First-principles data

We ran DFT (r2SCAN) on a (10-10)-oriented film of CGaMo2 (thickness ≈ 8 Å) and found that its average DOS within approximately ±0.2 eV of the Fermi level is 0.752 states/eV per atom.
When the (100) surface plane of Ag2PtY in No. 139 (t_film = 4.0 Å) is calculated with hybrid DFT (HSE06), the average DOS within approximately ±0.2 eV of the Fermi level is 0.526 states/eV per atom.
When the (010) surface plane of Ca2Fe2Ge2N in No. 12 (t_film = 7.9 Å) is calculated with DFT (PBEsol), the average DOS within approximately ±0.2 eV of the Fermi level is 0.758 states/eV per atom.
When the (001) surface of HfCoSi2 in Cmcm (5.8 Å film) is calculated with DFT (PBEsol), the average DOS within approximately ±0.2 eV of the Fermi level is 0.674 states/eV per atom.
We ran r2SCAN+rVV10 on Cr3Pd7 in C2/m (remark: not the ground state) and found that its average DOS within approximately ±0.2 eV of the Fermi level is 0.981 states/eV per atom, its spin polarization near the Fermi level is 67.98 % and its largest local magnetic moment (spin contribution) is 3.509 μ_B.
We ran hybrid DFT (HSE06) on MnFe2Ni2 in P4/mmm and found that its average DOS within approximately ±0.2 eV of the Fermi level is 0.397 states/eV per atom, its spin polarization near the Fermi level is -46.76 % and its largest local magnetic moment (spin contribution) is 3.926 μ_B.
When the (001) surface plane of MoPd12 in No. 204 (t_film = 3.7 Å) is calculated with WC, the average DOS within approximately ±0.2 eV of the Fermi level is 1.340 states/eV per atom.
We ran hybrid DFT (HSE06) on the (11-20) surface of Sc2SnN in P63/mmc (8.2 Å film) and found that its average DOS within approximately ±0.2 eV of the Fermi level is 0.474 states/eV per atom.